Computed values

When Sr₂AlWO₆ (Fm3̄m) is calculated with r²SCAN, the density is 6.89 g/cm³, the energy above competing phases is 45 meV/atom, the cohesive energy is 6.22 eV/atom and the states at Fermi level is 0.33 per eV per atom.

When Ti₃NbPb₂C₂ (P3m1) is calculated with r2SCAN+rVV10, the calculated band gap is 0.00 eV.

When TbZn₂Ga₂ (I4/mmm) is calculated with r²SCAN, the bulk modulus is 89 GPa.

When the (110) surface of Hf5ZrN3 (C2/m) is calculated with r²SCAN, the surface energy is 2.37 J/m².

When Li₄IrO₄ (I4/m) is calculated with r²SCAN, the net moment is 0.00 μB per atom.

When PbMnTeO₆ (P312) is calculated with r2SCAN+U, the density is 6.57 g/cm³ and the energy above competing phases is -54 meV/atom. Experimentally, PbMnTeO6 (kuranakhite, orthorhombic) has a density of 6.66 g/cm³ (X-ray density).

We ran HSE06, as a correction to r2SCAN+rVV10 on the (101) MgBe₂Te₃ surface (Cc) and found that its ionisation energy by HSE06 is 5.78 eV and its electron affinity by HSE06 at the most stable face is 3.02 eV.

We ran r²SCAN on BeZnGe₂As₄ (I4̄2m) and found that its volume is 21.1 Å³ per atom.

We ran a search for hops corrected in HSE06 (with a learned potential, which alone relaxed some or all structures) on orthorhombic zinc germanium dinitride (ion: Li, by: interstitial, directions: 1) and found that its migration barrier for interstitial Li along the easiest path, by HSE06 is 1.006 eV.

We ran r²SCAN on the (011) facet of chalcocyanite (copper sulphate) and found that its adsorption energy of H by r2SCAN is -1.02 eV.

When the (102) Ir₂NbAl surface (P4/mmm) is calculated with r²SCAN, the surface energy is 2.49 J/m².

We ran r²SCAN on the (110) V₂ReOs surface (Fm3̄m) and found that its work function is 4.89 eV.

We ran r²SCAN on TiCu₃Al (P2₁/m) and found that its net moment is 0.19 μB per atom.

When K₃CuS₂ (R3̄c) is calculated with an optimally tuned hybrid with spin-orbit coupling, the calculated band gap is 4.47 eV.

When interstitial N (Nᵢ) in ordered Ga₀.₅Al₀.₅As₀.₅P₀.₅ (R3m) is calculated with the study of a defect (r2SCAN, against HSE06's band edges), the defect's formation energy in mid-gap, under the growth that favours it is 3.40 eV and the interstitial's formation energy in mid-gap, from its element is 1.48 eV.

We ran r²SCAN on an isolated P impurity in Co₁₁Ga₂₄P (I4/mmm) (remark: with the P on Ga) and found that its heat of solution of the dopant is 0.24 eV, its heat of solution of the dopant at saturation is 1.16 eV and its change of volume by one atom of the dopant is -3.1 Å³.